Simulation summary

1. Al₄AgRhY₂ [Amm2]: r²SCAN electrons per atom (filled shells, Y 4d) 2.1, band centre from the Fermi level (filled shells, Y 4d) -2.18 eV, electrons per atom (filled shells, Rh 4d) 8.5, band centre from the Fermi level (filled shells, Rh 4d) -2.68 eV, electrons per atom (filled shells, Ag 4d) 9.6, band centre from the Fermi level (filled shells, Ag 4d) -6.04 eV
2. TaCoB2 [Pnma]: r²SCAN electrons per atom (filled shells, Ta 5d) 3.9, band centre from the Fermi level (filled shells, Ta 5d) -3.90 eV, electrons per atom (filled shells, Co 3d) 7.8, band centre from the Fermi level (filled shells, Co 3d) -2.39 eV, electrons per atom (filled shells, B 2p) 2.6, band centre from the Fermi level (filled shells, B 2p) -5.15 eV
3. Lu2Zn17 [P63/mmc]: r²SCAN electrons per atom (filled shells, Lu 5d) 3.2, band centre from the Fermi level (filled shells, Lu 5d) -2.35 eV, electrons per atom (filled shells, Lu 4f) 14, band centre from the Fermi level (filled shells, Lu 4f) -5.33 eV, electrons per atom (filled shells, Zn 3d) 10, band centre from the Fermi level (filled shells, Zn 3d) -7.86 eV
4. SnTaHf₂ [P4/mmm]: r²SCAN electrons per atom (filled shells, Sn 5p) 3.0, band centre from the Fermi level (filled shells, Sn 5p) -3.04 eV
5. V₂Ti₄O₉ [Cc]: r2SCAN+U electrons per atom (filled shells, Ti 3d) 2.0, band centre from the valence band top (filled shells, Ti 3d) -4.56 eV, electrons per atom (filled shells, V 3d) 3.4, band centre from the valence band top (filled shells, V 3d) -1.58 eV, electrons per atom (filled shells, O 2p) 5.0, band centre from the valence band top (filled shells, O 2p) -5.32 eV
6. Ta₄MgSe₈ [P6₃/mmc]: r²SCAN electrons per atom (filled shells, Ta 5d) 4.0, band centre from the Fermi level (filled shells, Ta 5d) -2.82 eV, electrons per atom (filled shells, Se 4p) 4.5, band centre from the Fermi level (filled shells, Se 4p) -3.52 eV
7. Al₂Pt₄Y₃ [C2/m]: r²SCAN electrons per atom (filled shells, Y 4d) 1.9, band centre from the Fermi level (filled shells, Y 4d) -2.75 eV, electrons per atom (filled shells, Pt 5d) 9.0, band centre from the Fermi level (filled shells, Pt 5d) -3.77 eV, electrons per atom (filled shells, Al 3p) 2.3, band centre from the Fermi level (filled shells, Al 3p) -3.37 eV
8. Zr₂Sc₂N₃ [C2/m]: r²SCAN electrons per atom (filled shells, Sc 3d) 1.6, band centre from the Fermi level (filled shells, Sc 3d) -2.94 eV, electrons per atom (filled shells, Zr 4d) 2.6, band centre from the Fermi level (filled shells, Zr 4d) -2.86 eV, electrons per atom (filled shells, N 2p) 4.2, band centre from the Fermi level (filled shells, N 2p) -4.45 eV
9. CuNaCl₃ [P1̄]: r2SCAN+U+rVV10 electrons per atom (filled shells, Cu 3d) 9.3, band centre from the valence band top (filled shells, Cu 3d) -3.30 eV, electrons per atom (filled shells, Cl 3p) 5.6, band centre from the valence band top (filled shells, Cl 3p) -1.82 eV
10. AuCoGe₂ [R3̄m]: r²SCAN electrons per atom (filled shells, Co 3d) 7.9, band centre from the Fermi level (filled shells, Co 3d) -2.21 eV, electrons per atom (filled shells, Au 5d) 9.6, band centre from the Fermi level (filled shells, Au 5d) -4.34 eV, electrons per atom (filled shells, Ge 4s) 1.6, band centre from the Fermi level (filled shells, Ge 4s) -8.51 eV
11. In₃Rh₉Y₃Si₂ [P6̄2m]: r²SCAN electrons per atom (filled shells, In 5p) 2.1, band centre from the Fermi level (filled shells, In 5p) -2.99 eV, electrons per atom (filled shells, Si 3p) 2.6, band centre from the Fermi level (filled shells, Si 3p) -4.24 eV
12. AmCu₂La₃O₈ [P4mm]: r2SCAN+U electrons per atom (filled shells, La 5d) 1.2, band centre from the Fermi level (filled shells, La 5d) -3.44 eV, electrons per atom (filled shells, La 4f) 0.2, band centre from the Fermi level (filled shells, La 4f) -2.44 eV, electrons per atom (filled shells, Cu 3d) 9.4, band centre from the Fermi level (filled shells, Cu 3d) -4.33 eV
13. FeCu3 [R-3m]: r²SCAN electrons per atom (filled shells, Fe 3d) 6.7, band centre from the Fermi level (filled shells, Fe 3d) -2.80 eV, electrons per atom (filled shells, Cu 3d) 9.8, band centre from the Fermi level (filled shells, Cu 3d) -3.06 eV
14. C₁₈H₁₅N₃O [P2₁]: r2SCAN+rVV10 electrons per atom (filled shells, N 2p) 3.1, band centre from the valence band top (filled shells, N 2p) -4.95 eV
15. NaCu₅O₈Se₂Cl₃ [Pnma]: r2SCAN+U electrons per atom (filled shells, O 2p) 5.0, band centre from the valence band top (filled shells, O 2p) -3.45 eV
16. CuPtBaSb₂ [P4/nmm]: r²SCAN electrons per atom (filled shells, Ba 5p) 6.0, band centre from the Fermi level (filled shells, Ba 5p) -13.54 eV, electrons per atom (filled shells, Pt 5d) 9.1, band centre from the Fermi level (filled shells, Pt 5d) -3.61 eV, electrons per atom (filled shells, Cu 3d) 9.8, band centre from the Fermi level (filled shells, Cu 3d) -2.76 eV